At the vdW-DF level, InGaSSe (P63mc) shows a B_0 of 21 GPa.

According to DFT (PBEsol), Ge₂HfSi₄Ta₂ (C222, #21) has a formation energy from the elements of -0.52 eV atom⁻¹.

According to vdW-DF-cx, InK₂O₄Sc (P2/m, #10) has a calculated smallest direct gap of 3.108 eV.

At the r2SCAN meta-GGA level, Ge₂Pd₂Y (I4/mmm, #139) (uniaxial strain ∥ [100]: +1%, transverse dimensions constant) (remark: without LO-TO splitting) shows a highest-frequency Γ mode without LO–TO splitting of 255 cm^-1.

At the DD-RSH-CAM level, N₈Si₅Zr (R3̄m, #166) (fixed ZrGe₅N₈ cell) shows a calculated energy gap of 2.52 eV.

At the DFT (PBEsol) level, C₃CdLi₂Ti₆ (Cm, #8) shows an alloy formation enthalpy from the R3m parent compounds LiTi₂C and CdTi₂C of -25.79 meV per atom, a polycrystalline Poisson's ratio ν (Hill average) of 0.365, a longitudinal acoustic velocity (polycrystalline average) of 5.383 km/s, an aggregate shear-wave velocity V_S of 2.482 km/s and a Debye temperature from elastic constants of 341.0 K.

At the r²SCAN+SOC level, LaAuTe2 (Pnnm) (remark: doubtful: it includes the strain energy of another functional's geometry) shows a formation energy from the elements of -1.12 eV atom⁻¹.

At the PET-OMat-S (machine-learned potential) level, As₄In₄SZn (R3m, #160) shows an atomic volume of 28.0 A^3/atom.

According to r2SCAN meta-GGA, I₆K₂LaRb (R3, #146) (remark: doubtful) has a harmonic mean of the directional hole effective masses of 6.410 m_e.

According to r2SCAN meta-GGA, CdS₄Se₂Zn₅ (P3m1, #156) (fixed MgZn₅S₄Se₂ cell) (remark: without LO-TO splitting) has a highest-frequency Γ mode without LO–TO splitting of 344 cm^-1.

According to DFT-LDA, Nb₅Pt₃ (Cmmm, #65) has a density of electronic states g(E) within roughly 0.2 eV on either side of the Fermi level of 0.751 states/eV per atom.

At the r2SCAN meta-GGA level, F₆FeMg (R3̄, #148) ((0001) biaxial strain, ε = +1.6%) (remark: doubtful: two programs disagree under PBEsol) shows a lattice constant a of 5.110 Å and a cell parameter along the c axis of 13.12 Å.

At the PET-OMAD-S+D3(BJ) (machine-learned potential) level, Al₂As₆Ga₅Sb (R3m, #160) shows an isotropic shear modulus μ (Hill approximation) of 35.68 GPa, a Young's modulus (Voigt–Reuss–Hill average) of 91.02 GPa, an elastic stiffness constant C11 of 121.3 GPa, an elastic stiffness constant C12 of 43.08 GPa, an elastic stiffness constant C13 of 36.47 GPa and an elastic stiffness constant C33 of 133.2 GPa.

At the r²SCAN+rVV10+SOC level, Cl₆In₂LaRb (R3, #146) ((101̄0) biaxial strain, ε = +0.8%) shows an E(ε) − E(0) of 0.076 meV per atom and a mean in-plane stress (negative in compression) of 0.057 GPa.

According to TASK, Ga₂Mg₂Se₅ (P3̄m1, #164) has an electron band mass of 0.20 m_e.

At the r2SCAN meta-GGA level, KORb (P4₂/mmc, #131) shows a lowest zone-centre optic mode frequency (negative when imaginary) of 48.75 cm^-1.